First-principles data

Ti on In's site next to interstitial O in bixbyite In2O3 [Ia-3] (charge +1, C1 symmetry, local vibrational mode: the only one, mainly a stretch of O-O) was studied in HSE06 at r²SCAN's lattice (remark: its lab check passed, but had no case like this), where its harmonic wavenumber ν̃ equals 1010 cm-1.

Within PBEsol, the band of the C-C stretch of CH bonded to two C and Ir (mixed with the bend of CH bonded to two C and Ir; the lower in wavenumber of 2 such; one mode per cell) at the reacting site after the step RuCp2 → Ru(C5H5)* + C5H5* on Ir(111), with a quarter layer of O in fcc hollows (2×2) (1.0 nm² cell) (remark: such values missed their lab check in r2SCAN+rVV10; the product may have lower forms) is found to have a band position (harmonic approximation) of 977 cm-1.

The band of the antisymmetric Ru-C stretch of CH bonded to two C and Ru (mixed with the skeletal bend at CH bonded to two C and Ru; one mode per cell) at the reacting site after the step Ru(chd)(CO)3 → Ru(chd)(CO)2* + CO (chd = 1,3-cyclohexadiene) on β-Si3N4(0001) with 6.0 NH2/nm² and 6.0 NH/nm² (cell area 1.5 nm²) was studied in rev-vdW-DF2 (remark: such values missed their lab check in r2SCAN+rVV10; the product may have lower forms), where its band position (harmonic approximation) equals 319 cm-1.

The band of the Si-F stretch of F bonded to Si (the higher in wavenumber of 2 such; one mode per cell) at the reacting site before the step F* + SiF3* → SiF4 (earlier: SiF4 dissociates at its bond to F) on clean Ru(0001) (cell area 1.0 nm²) was studied in rev-vdW-DF2 (remark: such values missed their lab check in r2SCAN+rVV10), where its band position (harmonic approximation) equals 870 cm-1.

The band of the bend of OH bonded to Hf and Si (the lower in wavenumber of 2 such; one mode per cell) at the reacting site before the step Hf-O-H* + AlMe3 → Hf-O-AlMe2* + CH4 (earlier: HfCl4 binds at O-H and loses Cl as HCl, then H2O replaces the grafted group's Cl with OH, releasing HCl (three times)) on hydroxylated (101) face of α-cristobalite SiO2 with 4.9 OH nm⁻² present as single silanols (cell area 1.6 nm²) was studied in r²SCAN+rVV10 (remark: such values missed their lab check in r2SCAN+rVV10; less sure, as it couples to atoms that were held), where its band position (harmonic approximation) equals 521 cm-1.

The N_{O}–Li_{Ga} pair in β-Ga2O3 (charge +2, at a 3-fold site of O and a 4-fold site of Ga, C1 symmetry, local vibrational mode: the highest of 3) was studied in HSE06 at r²SCAN's lattice (remark: its lab check passed, but had no case like this), where its harmonic vibrational frequency (80-site supercell, single k-point) equals 1187 cm-1.

The Zr_{Y}–Al_{Y} pair in cubic Y2O3 (charge +2, C1 symmetry, local vibrational mode: the only one found about its light atoms, mainly a stretch of O-Al) was studied in r2SCAN (remark: its lab check passed, but had no case like this; may lie within the host's longitudinal optical band), where its harmonic wavenumber ν̃ equals 626 cm-1.

Within HSE06 at r²SCAN's lattice, B_{Mg} in B1 MgO (charge +1, C3v symmetry, local vibrational mode: the 3rd highest of 3) (remark: its lab check passed, but had no case like this) is found to have a harmonic wavenumber ν̃ of 761 cm-1.

Within r²SCAN+rVV10, the band of the bend of CH bonded to two C and Ru (the 5th highest in wavenumber of 6 such; 2 modes per cell) at the reacting site after the step O-H* + RuCp2 → O-Ru(C5H5)* + CpH on HfO2(-111) (monoclinic, hydroxylated, terminal OH 2.3/nm², bridging OH 2.3/nm²) (cell area 1.3 nm²) (remark: such values missed their lab check in r2SCAN+rVV10; the product may have lower forms) is found to have an intensity-weighted centroid of the harmonic frequencies of 925 cm-1.

The H_{i}–La_{Hf} pair in ordered Hf0.5Zr0.5O2 [Pc, monoclinic] (polar orthorhombic phase, Hf and Zr in alternate (001) planes, charge -2, C1 symmetry, local vibrational mode: the highest of 3) was studied in HSE06 at r²SCAN's lattice, where its harmonic wavenumber ν̃ equals 1477 cm-1.

The Mg_{Si}–B_{Si} pair in 4H-SiC [P6_3mc, hexagonal] (4H polytype, charge -2, C1 symmetry, local vibrational mode: the highest of 3, mostly of atoms other than the defect's B, in a phonon gap) was studied in r2SCAN (remark: its lab check passed, but had no case like this), where its harmonic wavenumber ν̃ equals 702 cm-1 and its harmonic LVM frequency for ¹⁰B instead of ¹¹B at the defect B site equals 704 cm-1.

Within r2SCAN, P_{Ge} in α-quartz GeO2 (charge +1, C2 symmetry, local vibrational mode: the 8th highest of 9, in a phonon gap) (remark: its lab check passed, but had no case like this) is found to have a harmonic wavenumber ν̃ of 405 cm-1.

The band of the C-O stretch of CO bonded to Ni (one mode per cell) at the reacting site after the step Ni(CO)4 → Ni(CO)3* + CO* on clean Rh(111) (cell area 1.0 nm²) was studied in PBEsol (remark: such values missed their lab check in r2SCAN+rVV10; the product may have lower forms), where its band position (harmonic approximation) equals 2106 cm-1.

Within r²SCAN+rVV10, the band of the antisymmetric C-H stretch of CH3 bonded to three Mo (the lower in wavenumber of 2 such; one mode per cell) at the reacting site after the step AlMe3 → AlMe2* + Me* on clean Mo(110) (cell area 1.1 nm²) (remark: such values missed their lab check in r2SCAN+rVV10; the product may have lower forms) is found to have a band position (harmonic approximation) of 2785 cm-1, an anharmonic wavenumber ν̃_anh (Morse approximation) of 2640 cm-1 and a vibrational wavenumber in the harmonic approximation with hydrogen exchanged for deuterium of 2053 cm-1.

The band of the wag of CH2 bonded to C and N (3 modes per cell) at the reacting site after the step Si-H* + Hf(NEtMe)4 → Si-Hf(NEtMe)3* + HNEtMe on H-saturated Si0.5Ge0.5(100)-(2×1) with one H per dimerized surface atom (cell area 1.2 nm²) was studied in r²SCAN+rVV10 (remark: one random arrangement of the alloy; the product may have lower forms), where its intensity-weighted centroid of the harmonic frequencies equals 1362 cm-1.

Within PBEsol, the band of the Si-H stretch of SiH bonded to Ge and two Si (one mode per cell) at the reacting site after the step SiH3CH3(g) → SiH2CH3* + H* (at two bonded surface atoms (bare Ge and bare Ge)) on otherwise H-covered Si(110) (1.3 nm² cell) (remark: the product may have lower forms) is found to have a band position (harmonic approximation) of 2079 cm-1.

The P_{Se}–O_{Se} pair in 2H-WSe2 [P6_3/mmc, hexagonal] (2H polytype, at the measured lattice, charge -1, C3v symmetry, local vibrational mode: the 3rd highest of 5) was studied in RPBE, where its harmonic wavenumber ν̃ equals 390 cm-1.

The band of the O-H stretch of hydrogen-bonded OH bonded to two Al and Ti (the higher in wavenumber of 2 such; one mode per cell) at the reacting site after the step O-SiMe3* + TiCl4 → O-TiCl3* + SiMe3Cl (earlier: SiMe3(NMe2) binds at O-H and loses NMe2 as HNMe2) on hydroxylated α-Al2O3(0001), with 15.3 bridging OH per nm² (1.4 nm² cell) was studied in PBEsol (remark: such values missed their lab check in r2SCAN+rVV10; the product may have lower forms), where its band position (harmonic approximation) equals 3229 cm-1.

The band of the bend of SiH bonded to two Ge and Si (the lower in wavenumber of 2 such; one mode per cell) at the reacting site before the step Cl* + H* → HCl(g) (at neighbouring atoms of two dimers in one row (Si-Cl and Si-H)) on otherwise clean Si0.25Ge0.75(001)-2×1 (cell area 2.5 nm²) was studied in r²SCAN+rVV10, where its band position (harmonic approximation) equals 572 cm-1 and its vibrational wavenumber in the harmonic approximation with hydrogen exchanged for deuterium equals 424 cm-1.

Within HSE06 at r²SCAN's lattice, the N_{O}–Ga_{Zr} pair in baddeleyite (ZrO2) (charge +4, at a 3-fold site of O, C1 symmetry, local vibrational mode: the 2nd highest of 3, mainly a stretch of O-N) (remark: its lab check passed, but had no case like this; the structure may be metastable in r2SCAN) is found to have a harmonic wavenumber ν̃ of 1421 cm-1.

The band of the rock of CH3 bonded to C (4 modes per cell) at the reacting site after the step Ru(dmbd)(CO)3 → Ru(dmbd)(CO)2* + CO* (dmbd = 2,3-dimethylbutadiene) on clean Al(111) (cell area 1.1 nm²) was studied in r²SCAN+rVV10 (remark: such values missed their lab check in r2SCAN+rVV10; the product may have lower forms), where its intensity-weighted centroid of the harmonic frequencies equals 1020 cm-1 and its vibrational wavenumber in the harmonic approximation with hydrogen exchanged for deuterium equals 837 cm-1.

The Vac_{In}–O_{P} pair in zinc blende InP (charge -2, C3v symmetry, local vibrational mode: the 2nd highest of 2, in a phonon gap) was studied in RPBE at r²SCAN's lattice (remark: its lab check passed, but had no case like this; the cell may be too small), where its harmonic vibrational frequency (64-site supercell, single k-point) equals 219 cm-1.

Within r2SCAN, the H_{i}–Vac_{As} pair in cubic AlAs (charge 0, C2v symmetry, local vibrational mode: the highest of 7, an asymmetric Al-H-Al stretch) (remark: the cell may be too small; may depend on the cell's size and k-points; rough, as the stretch pulls hard on its neighbours) is found to have a harmonic wavenumber ν̃ of 1099 cm-1 and a harmonic vibrational frequency of the deuterated defect (H → D) of 783 cm-1.

Within HSE06 at r²SCAN's lattice, the Be_{i}–P_{N} pair in wurtzite GaN (charge +2, Cs symmetry, local vibrational mode: the 2nd highest of 6) (remark: may lie within the host's longitudinal optical band) is found to have a harmonic wavenumber ν̃ of 796 cm-1.